Free carriers (electrons) in LiTbGe (P-62m, no. 189) was studied in HSE06, where its Seebeck coefficient at 600 K and a carrier concentration of 1e+18 cm⁻³ equals -35 uV/K, its Seebeck coefficient at 600 K and a carrier concentration of 1e+19 cm⁻³ equals -40 uV/K, its Seebeck coefficient at 600 K and a carrier concentration of 1e+20 cm⁻³ equals -63 uV/K and its Seebeck coefficient at 600 K and a carrier concentration of 1e+21 cm⁻³ equals -21 uV/K.

Free carriers (electrons) in WMo2Te6 (P3m1, no. 156) was studied in r2SCAN + SOC (remark: The undoped crystal's own electrons and holes change the coefficient by 10 μV/K or more up to 10¹⁸ per cm³ at 600 K and up to 10¹⁹ at 900 K, and the second set's often at heavier doping and lower temperature too. Those values hang on the gap, and on giving electrons and holes the same relaxation time. r2SCAN usually makes a gap too narrow. HSE06 gives these bands a gap of 0.87 eV), where its Seebeck coefficient at 600 K and a carrier concentration of 1e+18 cm⁻³ equals -657 uV/K, its Seebeck coefficient at 600 K and a carrier concentration of 1e+19 cm⁻³ equals -498 uV/K, its Seebeck coefficient at 600 K and a carrier concentration of 1e+20 cm⁻³ equals -303 uV/K and its Seebeck coefficient at 600 K and a carrier concentration of 1e+21 cm⁻³ equals -123 uV/K.

Holes in defect chalcopyrite HgGa2S4 (I-4) was studied in r2SCAN + SOC, where its Seebeck coefficient at 600 K and a carrier concentration of 1e+18 cm⁻³ equals 774 uV/K, its Seebeck coefficient at 600 K and a carrier concentration of 1e+19 cm⁻³ equals 576 uV/K, its Seebeck coefficient at 600 K and a carrier concentration of 1e+20 cm⁻³ equals 379 uV/K and its Seebeck coefficient at 600 K and a carrier concentration of 1e+21 cm⁻³ equals 188 uV/K.

Within HSE06, holes in CsTbS2 (R-3m) is found to have a Seebeck coefficient at 600 K and a carrier concentration of 1e+18 cm⁻³ of 679 uV/K, a Seebeck coefficient at 600 K and a carrier concentration of 1e+19 cm⁻³ of 482 uV/K, a Seebeck coefficient at 600 K and a carrier concentration of 1e+20 cm⁻³ of 289 uV/K and a Seebeck coefficient at 600 K and a carrier concentration of 1e+21 cm⁻³ of 136 uV/K.

Free carriers (electrons) in SrCaZnN2 (I4mm, no. 107) was studied in HSE06 + SOC, where its Seebeck coefficient at 600 K and a carrier concentration of 1e+18 cm⁻³ equals -636 uV/K, its Seebeck coefficient at 600 K and a carrier concentration of 1e+19 cm⁻³ equals -442 uV/K, its Seebeck coefficient at 600 K and a carrier concentration of 1e+20 cm⁻³ equals -277 uV/K and its Seebeck coefficient at 600 K and a carrier concentration of 1e+21 cm⁻³ equals -151 uV/K.

Free carriers (electrons) in alpha-silicon nitride was studied in HSE06 + SOC, where its Seebeck coefficient at 600 K and a carrier concentration of 1e+18 cm⁻³ equals -619 uV/K, its Seebeck coefficient at 600 K and a carrier concentration of 1e+19 cm⁻³ equals -422 uV/K, its Seebeck coefficient at 600 K and a carrier concentration of 1e+20 cm⁻³ equals -232 uV/K and its Seebeck coefficient at 600 K and a carrier concentration of 1e+21 cm⁻³ equals -93 uV/K.

Holes in InAl4Sb5 (Imm2) was studied in HSE06 + SOC, where its Seebeck coefficient at 600 K and a carrier concentration of 1e+18 cm⁻³ equals 517 uV/K, its Seebeck coefficient at 600 K and a carrier concentration of 1e+19 cm⁻³ equals 323 uV/K, its Seebeck coefficient at 600 K and a carrier concentration of 1e+20 cm⁻³ equals 153 uV/K and its Seebeck coefficient at 600 K and a carrier concentration of 1e+21 cm⁻³ equals 46 uV/K.

Within r2SCAN + SOC, holes in Nb2FePdSn2 (I-42d) (remark: The undoped crystal's own electrons and holes change the coefficient by 10 μV/K or more up to 10¹⁹ per cm³ at 600 K and up to 10²⁰ at 900 K, and the second set's often at heavier doping and lower temperature too. Those values, of which some even have their sign reversed, hang on the gap, and on giving electrons and holes the same relaxation time. HSE06 gives these bands a gap of 0.81 eV) is found to have a Seebeck coefficient at 600 K and a carrier concentration of 1e+18 cm⁻³ of 321 uV/K, a Seebeck coefficient at 600 K and a carrier concentration of 1e+19 cm⁻³ of 544 uV/K, a Seebeck coefficient at 600 K and a carrier concentration of 1e+20 cm⁻³ of 356 uV/K and a Seebeck coefficient at 600 K and a carrier concentration of 1e+21 cm⁻³ of 167 uV/K.

Holes in Sr4Al6O12(SO4) (I-43m) was studied in r2SCAN + SOC, where its Seebeck coefficient at 600 K and a carrier concentration of 1e+18 cm⁻³ equals 671 uV/K, its Seebeck coefficient at 600 K and a carrier concentration of 1e+19 cm⁻³ equals 473 uV/K, its Seebeck coefficient at 600 K and a carrier concentration of 1e+20 cm⁻³ equals 278 uV/K and its Seebeck coefficient at 600 K and a carrier concentration of 1e+21 cm⁻³ equals 102 uV/K.

Free carriers (electrons) in frankdicksonite (barium fluoride) was studied in HSE06 + SOC, where its Seebeck coefficient at 600 K and a carrier concentration of 1e+18 cm⁻³ equals -494 uV/K, its Seebeck coefficient at 600 K and a carrier concentration of 1e+19 cm⁻³ equals -298 uV/K, its Seebeck coefficient at 600 K and a carrier concentration of 1e+20 cm⁻³ equals -125 uV/K and its Seebeck coefficient at 600 K and a carrier concentration of 1e+21 cm⁻³ equals -79 uV/K.

Positive charge carriers (holes) in TlScS2 (P6_3/mmc, no. 194) was studied in HSE06 + SOC, where its Seebeck coefficient at 600 K and a carrier concentration of 1e+18 cm⁻³ equals 474 uV/K, its Seebeck coefficient at 600 K and a carrier concentration of 1e+19 cm⁻³ equals 279 uV/K and its Seebeck coefficient at 600 K and a carrier concentration of 1e+20 cm⁻³ equals 110 uV/K.

Within HSE06 + SOC, positive charge carriers (holes) in Bi7O5F11 (C2, no. 5) (remark: The holes are so heavy that they may hop rather than move in bands, which the calculation assumes) is found to have a Seebeck coefficient at 600 K and a carrier concentration of 1e+18 cm⁻³ of 780 uV/K, a Seebeck coefficient at 600 K and a carrier concentration of 1e+19 cm⁻³ of 582 uV/K, a Seebeck coefficient at 600 K and a carrier concentration of 1e+20 cm⁻³ of 383 uV/K and a Seebeck coefficient at 600 K and a carrier concentration of 1e+21 cm⁻³ of 178 uV/K.

Free carriers (electrons) in BaZnPF (P4/nmm, no. 129) was studied in r2SCAN + SOC (remark: The undoped crystal's own electrons and holes change the coefficient by 10 μV/K or more up to 10¹⁸ per cm³ at 900 K, and the second set's often at heavier doping and lower temperature too. Those values hang on the gap, and on giving electrons and holes the same relaxation time. r2SCAN usually makes a gap too narrow. HSE06 gives these bands a gap of 1.19 eV), where its Seebeck coefficient at 600 K and a carrier concentration of 1e+18 cm⁻³ equals -466 uV/K, its Seebeck coefficient at 600 K and a carrier concentration of 1e+19 cm⁻³ equals -275 uV/K and its Seebeck coefficient at 600 K and a carrier concentration of 1e+20 cm⁻³ equals -98 uV/K.

Within HSE06 + SOC, free carriers (electrons) in β-magnesium silver antimonide (P4/nmm, no. 129) is found to have a Seebeck coefficient at 600 K and a carrier concentration of 1e+18 cm⁻³ of 12 uV/K, a Seebeck coefficient at 600 K and a carrier concentration of 1e+19 cm⁻³ of 12 uV/K, a Seebeck coefficient at 600 K and a carrier concentration of 1e+20 cm⁻³ of 11 uV/K and a Seebeck coefficient at 600 K and a carrier concentration of 1e+21 cm⁻³ of -14 uV/K.

Within HSE06 + SOC, positive charge carriers (holes) in Ca(SCN)2·2H2O (Pnma, no. 62) is found to have a Seebeck coefficient at 600 K and a carrier concentration of 1e+18 cm⁻³ of 768 uV/K, a Seebeck coefficient at 600 K and a carrier concentration of 1e+19 cm⁻³ of 570 uV/K, a Seebeck coefficient at 600 K and a carrier concentration of 1e+20 cm⁻³ of 371 uV/K and a Seebeck coefficient at 600 K and a carrier concentration of 1e+21 cm⁻³ of 173 uV/K.

Holes in InCl (Cmcm) was studied in r2SCAN + SOC, where its Seebeck coefficient at 600 K and a carrier concentration of 1e+18 cm⁻³ equals 546 uV/K, its Seebeck coefficient at 600 K and a carrier concentration of 1e+19 cm⁻³ equals 348 uV/K, its Seebeck coefficient at 600 K and a carrier concentration of 1e+20 cm⁻³ equals 160 uV/K and its Seebeck coefficient at 600 K and a carrier concentration of 1e+21 cm⁻³ equals 28 uV/K.

Within r2SCAN + SOC, positive charge carriers (holes) in Cs3Bi (cesium bismuthide) (Fm-3m, no. 225) (remark: The undoped crystal's own electrons and holes change the coefficient by 10 μV/K or more up to 10¹⁸ per cm³ at 600 K and up to 10¹⁹ at 900 K, and the second set's often at heavier doping and lower temperature too. Those values, of which some even have their sign reversed, hang on the gap, and on giving electrons and holes the same relaxation time. r2SCAN usually makes a gap too narrow. HSE06 gives these bands a gap of 0.54 eV) is found to have a Seebeck coefficient at 600 K and a carrier concentration of 1e+18 cm⁻³ of 592 uV/K, a Seebeck coefficient at 600 K and a carrier concentration of 1e+19 cm⁻³ of 445 uV/K, a Seebeck coefficient at 600 K and a carrier concentration of 1e+20 cm⁻³ of 253 uV/K and a Seebeck coefficient at 600 K and a carrier concentration of 1e+21 cm⁻³ of 92 uV/K.

Within HSE06 + SOC, free carriers (electrons) in Ba3SrNb2O9 (P-3m1, no. 164) is found to have a Seebeck coefficient at 600 K and a carrier concentration of 1e+18 cm⁻³ of -739 uV/K, a Seebeck coefficient at 600 K and a carrier concentration of 1e+19 cm⁻³ of -540 uV/K, a Seebeck coefficient at 600 K and a carrier concentration of 1e+20 cm⁻³ of -343 uV/K and a Seebeck coefficient at 600 K and a carrier concentration of 1e+21 cm⁻³ of -151 uV/K.

Within HSE06 + SOC, electrons in Bi2MgS4 (C2/m) is found to have a Seebeck coefficient at 600 K and a carrier concentration of 1e+18 cm⁻³ of -609 uV/K, a Seebeck coefficient at 600 K and a carrier concentration of 1e+19 cm⁻³ of -411 uV/K, a Seebeck coefficient at 600 K and a carrier concentration of 1e+20 cm⁻³ of -212 uV/K and a Seebeck coefficient at 600 K and a carrier concentration of 1e+21 cm⁻³ of -43 uV/K.

Within HSE06 + SOC, free carriers (electrons) in Rb2PaF7 (C2/c, no. 15) (remark: The electrons are so heavy that they may hop rather than move in bands, which the calculation assumes) is found to have a Seebeck coefficient at 600 K and a carrier concentration of 1e+18 cm⁻³ of -876 uV/K, a Seebeck coefficient at 600 K and a carrier concentration of 1e+19 cm⁻³ of -678 uV/K, a Seebeck coefficient at 600 K and a carrier concentration of 1e+20 cm⁻³ of -480 uV/K and a Seebeck coefficient at 600 K and a carrier concentration of 1e+21 cm⁻³ of -280 uV/K.

Free carriers (electrons) in K2NiF4-type dicalcium silicate (I4/mmm, no. 139) was studied in r2SCAN + SOC, where its Seebeck coefficient at 600 K and a carrier concentration of 1e+18 cm⁻³ equals -525 uV/K, its Seebeck coefficient at 600 K and a carrier concentration of 1e+19 cm⁻³ equals -328 uV/K and its Seebeck coefficient at 600 K and a carrier concentration of 1e+20 cm⁻³ equals -148 uV/K.

Within HSE06 + SOC, free carriers (electrons) in Ba3W2O9 (R-3c, no. 167) is found to have a Seebeck coefficient at 600 K and a carrier concentration of 1e+18 cm⁻³ of -769 uV/K, a Seebeck coefficient at 600 K and a carrier concentration of 1e+19 cm⁻³ of -571 uV/K, a Seebeck coefficient at 600 K and a carrier concentration of 1e+20 cm⁻³ of -372 uV/K and a Seebeck coefficient at 600 K and a carrier concentration of 1e+21 cm⁻³ of -171 uV/K.

Positive charge carriers (holes) in SrCa(CO3)2 (Pmc2_1, no. 26) was studied in HSE06 + SOC, where its Seebeck coefficient at 600 K and a carrier concentration of 1e+18 cm⁻³ equals 797 uV/K, its Seebeck coefficient at 600 K and a carrier concentration of 1e+19 cm⁻³ equals 598 uV/K, its Seebeck coefficient at 600 K and a carrier concentration of 1e+20 cm⁻³ equals 400 uV/K and its Seebeck coefficient at 600 K and a carrier concentration of 1e+21 cm⁻³ equals 202 uV/K.

Electrons in Ca3LaRhO6 (R-3c) was studied in HSE06 + SOC, where its Seebeck coefficient at 600 K and a carrier concentration of 1e+18 cm⁻³ equals -825 uV/K, its Seebeck coefficient at 600 K and a carrier concentration of 1e+19 cm⁻³ equals -627 uV/K, its Seebeck coefficient at 600 K and a carrier concentration of 1e+20 cm⁻³ equals -428 uV/K and its Seebeck coefficient at 600 K and a carrier concentration of 1e+21 cm⁻³ equals -228 uV/K.

Within HSE06 + SOC, free carriers (electrons) in tetragonal silicon disulfide is found to have a Seebeck coefficient at 600 K and a carrier concentration of 1e+18 cm⁻³ of -554 uV/K, a Seebeck coefficient at 600 K and a carrier concentration of 1e+19 cm⁻³ of -361 uV/K, a Seebeck coefficient at 600 K and a carrier concentration of 1e+20 cm⁻³ of -202 uV/K and a Seebeck coefficient at 600 K and a carrier concentration of 1e+21 cm⁻³ of -95 uV/K.

Free carriers (electrons) in HgAu2F8 (P4/mcc, no. 124) was studied in HSE06 + SOC, where its Seebeck coefficient at 600 K and a carrier concentration of 1e+18 cm⁻³ equals -614 uV/K, its Seebeck coefficient at 600 K and a carrier concentration of 1e+19 cm⁻³ equals -416 uV/K, its Seebeck coefficient at 600 K and a carrier concentration of 1e+20 cm⁻³ equals -226 uV/K and its Seebeck coefficient at 600 K and a carrier concentration of 1e+21 cm⁻³ equals -76 uV/K.

Within r2SCAN + SOC, positive charge carriers (holes) in BaCu3InS4 (Ama2, no. 40) (remark: The undoped crystal's own electrons and holes change the coefficient by 10 μV/K or more up to 10¹⁸ per cm³ at 900 K, and the second set's often at heavier doping and lower temperature too. Those values hang on the gap, and on giving electrons and holes the same relaxation time. r2SCAN usually makes a gap too narrow. HSE06 gives these bands a gap of 2.03 eV) is found to have a Seebeck coefficient at 600 K and a carrier concentration of 1e+18 cm⁻³ of 687 uV/K, a Seebeck coefficient at 600 K and a carrier concentration of 1e+19 cm⁻³ of 489 uV/K, a Seebeck coefficient at 600 K and a carrier concentration of 1e+20 cm⁻³ of 293 uV/K and a Seebeck coefficient at 600 K and a carrier concentration of 1e+21 cm⁻³ of 107 uV/K.

Electrons in Cs2PdF6 (Fm-3m) was studied in HSE06 + SOC, where its Seebeck coefficient at 600 K and a carrier concentration of 1e+18 cm⁻³ equals -789 uV/K, its Seebeck coefficient at 600 K and a carrier concentration of 1e+19 cm⁻³ equals -590 uV/K, its Seebeck coefficient at 600 K and a carrier concentration of 1e+20 cm⁻³ equals -392 uV/K and its Seebeck coefficient at 600 K and a carrier concentration of 1e+21 cm⁻³ equals -194 uV/K.

Free carriers (electrons) in ZrTe5 (zirconium pentatelluride) (Cmcm, no. 63) was studied in HSE06 + SOC, where its Seebeck coefficient at 600 K and a carrier concentration of 1e+18 cm⁻³ equals -94 uV/K, its Seebeck coefficient at 600 K and a carrier concentration of 1e+19 cm⁻³ equals -174 uV/K, its Seebeck coefficient at 600 K and a carrier concentration of 1e+20 cm⁻³ equals -203 uV/K and its Seebeck coefficient at 600 K and a carrier concentration of 1e+21 cm⁻³ equals -81 uV/K.

Within HSE06 + SOC, free carriers (electrons) in Zn2VO3(PO4) (Cm, no. 8) (remark: The electrons are so heavy that they may hop rather than move in bands, which the calculation assumes) is found to have a Seebeck coefficient at 600 K and a carrier concentration of 1e+18 cm⁻³ of -788 uV/K, a Seebeck coefficient at 600 K and a carrier concentration of 1e+19 cm⁻³ of -589 uV/K, a Seebeck coefficient at 600 K and a carrier concentration of 1e+20 cm⁻³ of -391 uV/K and a Seebeck coefficient at 600 K and a carrier concentration of 1e+21 cm⁻³ of -198 uV/K.

Within r2SCAN + SOC, electrons in AgCuCdSnSe4 (I-4) (remark: The undoped crystal's own electrons and holes change the coefficient by 10 μV/K or more up to 10¹⁸ per cm³ at 300 K, up to 10¹⁹ at 600 K and up to 10¹⁹ at 900 K, and the second set's often at heavier doping and lower temperature too. Those values hang on the gap, and on giving electrons and holes the same relaxation time. r2SCAN usually makes a gap too narrow. HSE06 gives these bands a gap of 0.56 eV) is found to have a Seebeck coefficient at 600 K and a carrier concentration of 1e+18 cm⁻³ of -70 uV/K, a Seebeck coefficient at 600 K and a carrier concentration of 1e+19 cm⁻³ of -91 uV/K and a Seebeck coefficient at 600 K and a carrier concentration of 1e+20 cm⁻³ of -83 uV/K.

Holes in Ca3BiAs (Pmmn) was studied in HSE06 + SOC, where its Seebeck coefficient at 600 K and a carrier concentration of 1e+18 cm⁻³ equals 574 uV/K, its Seebeck coefficient at 600 K and a carrier concentration of 1e+19 cm⁻³ equals 377 uV/K, its Seebeck coefficient at 600 K and a carrier concentration of 1e+20 cm⁻³ equals 188 uV/K and its Seebeck coefficient at 600 K and a carrier concentration of 1e+21 cm⁻³ equals 64 uV/K.